Computed values

Sr₃YSi₈ (No. 155) by SevenNet-0 (machine-learned potential) (remark: without LO-TO splitting) → ω_max(Γ) 372 cm-1